Within r²SCAN, Cd1 F6 Li2 Zn1 in R3, #146 is found to have a density of 4.62 g/cm³, an energy above the lowest-energy combination of other phases of 31 meV atom⁻¹ and a cohesive energy of 3.86 eV per atom.
tin(II) sulfate (SnSO4) in Pnma, #62 was studied in HSE06, where its calculated electronic band gap equals 5.37 eV.